First-principles data

SrZnNiF6 in P-31c, (10-10) surface, ending in 4 F over ZnNi, from the bulk band edges by HSE06 → IP 8.25 eV